compound	symmetry	theory	result
Y2NiAu3Ga4	P-4m2	r2SCAN meta-GGA	ε″ (interband, 3 eV) 11; ε″ (interband, 5 eV) 6.8
MgZrRhIr	F-43m	r2SCAN meta-GGA	ε″ (interband, 3 eV) 13; ε″ (interband, 5 eV) 13
LaPdAu2	Cmcm	r2SCAN meta-GGA	ε″ (interband, 3 eV) 12; ε″ (interband, 5 eV) 7.9
V3AlB4	Pmmm	r2SCAN meta-GGA	ε″ (interband, 3 eV) 16; ε″ (interband, 5 eV) 10
RbLuCuTe3	Cmcm	r2SCAN+rVV10	ε″ (interband, 0.5 eV) 16; ε″ (interband, 0.75 eV) 12; ε″ (interband, 1 eV) 3.7; ε″ (interband, 1.25 eV) 2.7; ε″ (interband, 1.5 eV) 1.8; ε″ (interband, 2 eV) 1.1
beta-ThSi2	-	r2SCAN meta-GGA	ε″ (interband, 0.5 eV) 69; ε″ (interband, 0.75 eV) 82; ε″ (interband, 1 eV) 77; ε″ (interband, 1.25 eV) 56; ε″ (interband, 1.5 eV) 29; ε″ (interband, 2 eV) 17
MgZnGa2	Pnma	r2SCAN meta-GGA	ε″ (interband, 3 eV) 16; ε″ (interband, 5 eV) 2.9
NbVB3	Cmcm	r2SCAN meta-GGA	ε″ (interband, 0.5 eV) 92; ε″ (interband, 0.75 eV) 65; ε″ (interband, 1 eV) 43; ε″ (interband, 1.25 eV) 29; ε″ (interband, 1.5 eV) 27; ε″ (interband, 2 eV) 22
Sr2ZrPt4Ga3	P-4m2	r2SCAN meta-GGA	ε″ (interband, 3 eV) 9.2; ε″ (interband, 5 eV) 6.9
CuPdSe4	C2/m	r2SCAN meta-GGA	ε″ (interband, 0.5 eV) 86; ε″ (interband, 0.75 eV) 70; ε″ (interband, 1 eV) 64; ε″ (interband, 1.25 eV) 40; ε″ (interband, 1.5 eV) 28; ε″ (interband, 2 eV) 19
HfNb2Si2	P4/mbm	r2SCAN meta-GGA	ε″ (interband, 0.5 eV) 46; ε″ (interband, 0.75 eV) 43; ε″ (interband, 1 eV) 36; ε″ (interband, 1.25 eV) 37; ε″ (interband, 1.5 eV) 29; ε″ (interband, 2 eV) 22
SrPdPt2Si2	P-3m1	r2SCAN meta-GGA	ε″ (interband, 0.5 eV) 35; ε″ (interband, 0.75 eV) 43; ε″ (interband, 1 eV) 18; ε″ (interband, 1.25 eV) 14; ε″ (interband, 1.5 eV) 11; ε″ (interband, 2 eV) 9.3
Pd6PtZn	Fm-3m	r2SCAN meta-GGA	ε″ (interband, 0.5 eV) 103; ε″ (interband, 0.75 eV) 56; ε″ (interband, 1 eV) 37; ε″ (interband, 1.25 eV) 28; ε″ (interband, 1.5 eV) 22; ε″ (interband, 2 eV) 13
Nb5Mo4Pt	P4/mmm	r2SCAN meta-GGA	ε″ (interband, 3 eV) 20; ε″ (interband, 5 eV) 18
SrPt2Ge2	P4/nmm	r2SCAN meta-GGA	ε″ (interband, 3 eV) 6.5; ε″ (interband, 5 eV) 5.9
La2Rh5Cu2Sb	P4/mbm	r2SCAN meta-GGA	ε″ (interband, 0.5 eV) 56; ε″ (interband, 0.75 eV) 34; ε″ (interband, 1 eV) 31; ε″ (interband, 1.25 eV) 28; ε″ (interband, 1.5 eV) 25; ε″ (interband, 2 eV) 20
Zr2Nb3Ru	P63/mmc	r2SCAN meta-GGA	ε″ (interband, 3 eV) 21; ε″ (interband, 5 eV) 13
hcp Cd	P63/mmc	r2SCAN meta-GGA	ε″ (interband, 0.5 eV) 0.58; ε″ (interband, 0.75 eV) 0.22; ε″ (interband, 1 eV) 12; ε″ (interband, 1.25 eV) 59; ε″ (interband, 1.5 eV) 60; ε″ (interband, 2 eV) 32
Sr2IrGa	R3m	r2SCAN+rVV10	ε″ (interband, 3 eV) 5.5; ε″ (interband, 5 eV) 2.6
VPt8	I4/mmm	r2SCAN meta-GGA	ε″ (interband, 3 eV) 14; ε″ (interband, 5 eV) 5.4
Sr2Pt2Sn3	C2/m	r2SCAN meta-GGA	ε″ (interband, 0.5 eV) 65; ε″ (interband, 0.75 eV) 43; ε″ (interband, 1 eV) 32; ε″ (interband, 1.25 eV) 29; ε″ (interband, 1.5 eV) 23; ε″ (interband, 2 eV) 16
La6InBi	P4/mmm	r2SCAN meta-GGA	ε″ (interband, 0.5 eV) 67; ε″ (interband, 0.75 eV) 50; ε″ (interband, 1 eV) 51; ε″ (interband, 1.25 eV) 43; ε″ (interband, 1.5 eV) 28; ε″ (interband, 2 eV) 17
LaMg8Sb6	R-3	r2SCAN+rVV10	ε″ (interband, 3 eV) 23; ε″ (interband, 5 eV) 9.2
ZrPdSi	P21/m	r2SCAN meta-GGA	ε″ (interband, 3 eV) 16; ε″ (interband, 5 eV) 8.4
Ti3IrSe6	R-3	r2SCAN meta-GGA	ε″ (interband, 3 eV) 9.4; ε″ (interband, 5 eV) 8.4
CsRb2HfBr8	P2/m	r2SCAN+rVV10	ε″ (interband, 0.5 eV) 0.00; ε″ (interband, 0.75 eV) 0.00; ε″ (interband, 1 eV) 0.00; ε″ (interband, 1.25 eV) 0.00; ε″ (interband, 1.5 eV) 0.01; ε″ (interband, 2 eV) 0.01
ErRuSi	Pnma	r2SCAN meta-GGA	ε″ (interband, 0.5 eV) 44; ε″ (interband, 0.75 eV) 31; ε″ (interband, 1 eV) 24; ε″ (interband, 1.25 eV) 22; ε″ (interband, 1.5 eV) 19; ε″ (interband, 2 eV) 18
Zr4RhCu	P4/mmm	r2SCAN meta-GGA	ε″ (interband, 3 eV) 14; ε″ (interband, 5 eV) 11
Mo3Rh5	Amm2	r2SCAN meta-GGA	ε″ (interband, 3 eV) 32; ε″ (interband, 5 eV) 11
VIr2Pt	Ama2	r2SCAN meta-GGA	ε″ (interband, 3 eV) 30; ε″ (interband, 5 eV) 8.9
Sc3NiB7	Cmcm	r2SCAN meta-GGA	ε″ (interband, 0.5 eV) 69; ε″ (interband, 0.75 eV) 51; ε″ (interband, 1 eV) 24; ε″ (interband, 1.25 eV) 16; ε″ (interband, 1.5 eV) 13; ε″ (interband, 2 eV) 12
CaMn4P12	Im-3	r2SCAN meta-GGA	ε″ (interband, 0.5 eV) 49; ε″ (interband, 0.75 eV) 27; ε″ (interband, 1 eV) 10; ε″ (interband, 1.25 eV) 8.8; ε″ (interband, 1.5 eV) 7.9; ε″ (interband, 2 eV) 12